DFT results

With PET-OMAD-S (machine-learned potential), we obtain for Be1 S4 Zn3 (P3m1) a lowest optical phonon at the zone centre (negative if imaginary) of 58.96 cm⁻¹.
With r²SCAN, we obtain for Co1 Cu1 O1 Se1 (R3m) a calculated smallest direct gap of 1.169 eV.
With PET-OMat-S (machine-learned potential), we obtain for Ta2WC3 (P-3m1) a lowest optical phonon at the zone centre (negative if imaginary) of 69.76 cm⁻¹.
With MACE-MPA-0+D3(BJ) (machine-learned potential), we obtain for HfTi3O8 (C2/m) (+1.5% biaxial strain in the (100) plane) a volume of 11.1 Å³/atom.
Calculations on As1 C2 Fe4 Mn1 (I4/mcm) with GGA-PBE yield a formation energy of 0.21 eV/atom.
Calculations on Cs3ZnCl5 (I4/mcm) (+1.5% uniaxial strain along [100]) with GGA-PBE yield an electron effective mass of 0.42 m_e.
With HSE06, we obtain for Li2 Nb1 O6 Ta1 (R3) a calculated band gap of 4.98 eV.
Measurements on Cd1 Te1 (4-coordinated) find a bulk modulus of 42 GPa. Calculations on Cd1 Te1 (P63/mmc) with GGA-PBE yield a bulk modulus of 46 GPa.
With optB88-vdW, we obtain for Fe1 Ni6 Pt1 (P4/mmm) a formation energy of -0.06 eV/atom.
Calculations on P2 S6 Zr1 (Fdd2) with GGA-PBEsol yield an electron effective mass of 1.74 m_e.
With GGA-PBE, we obtain for Ge1 Li2 O3 (Cmc21) an electron effective mass of 0.53 m_e.
Calculations on Al3 Ga1 N4 (P-4m2) (at 10 GPa) with GGA-PBEsol yield a lowest optical phonon at the zone centre (negative if imaginary) of 183.8 cm⁻¹, a mean electronic relative permittivity of 4.789, a long-wavelength refractive index (mean over directions) of 2.188 and a birefringence (extraordinary less ordinary index) of 0.001.
Calculations on Zr2AlN MAX phase (+0.8% biaxial strain in the (0001) plane) with GGA-PBE yield a volume of 16.8 Å³/atom.
With r²SCAN, we obtain for As1 Ga1 In3 N3 (Pm) (-1.2% uniaxial strain along [100]) a longest distance from As to its first shell of neighbours of 2.503 Å and a mean transverse strain of 0.378 %.
Calculations on Ag1 La1 Nb2 O7 (I-4m2) (at 2.5 GPa) with HSE06+D3(BJ)-ATM yield a calculated band gap of 2.17 eV.
With LDA, we obtain for Pb3 Sn1 (P-4m2) (on the lattice of GePb3) a density of states within about 0.2 eV of the Fermi level of 0.224 states/eV per atom.